| compound | space group | method | r2SCAN electronic dielectric constant |
|---|---|---|---|
| TlGaF₆ | R-3, no. 148 | r²SCAN | 2.60 |